First-principles data

PBE+D3(BJ) predicts that TaRhTe₄ (space group Pmn2₁) has a calculated band gap of 0.0 eV. HSE06 hybrid DFT predicts that an ordered PbTe₀.₅S₀.₅(112̄0) slab (space group R3̄m) (t_film = 8.7 Å) has a calculated band gap of 1.7 eV. GGA-PBE gives a thin film exposing the (100) face of MgW (ca. 12 Å thick, outermost magnesium exchanged for indium) a calculated band gap of 0.0 eV. HSE06@PBE predicts that a cubic Cs₂ZrI₆(111) slab (t_film = 6.7 Å) has a calculated band gap of 3.2 eV. HSE06@PBE gives the (0001) surface plane of quartz (SiO₂) (space group P3₂21) (t_film = 12.7 Å) a calculated band gap of 5.7 eV. Measurements on bulk SiO2 (quartz, P3121) find a band gap of 9.0 eV (approximate). HSE06@PBE gives the (11-20) surface of ZrSiC2 (space group R3m) (9.9 Å film) a calculated band gap of 1.5 eV. r2SCAN meta-GGA gives an antifluorite Li₂S(110) slab (t_film = 4.0 Å) a calculated band gap of 3.9 eV. HSE06 hybrid DFT gives a MgGeP₂(010) slab (space group Pna2₁) (t_film = 12.2 Å) a calculated band gap of 2.2 eV. In the lab, bulk MgGeP2 (sphalerite, F-43m) shows a band gap of 2.0 eV.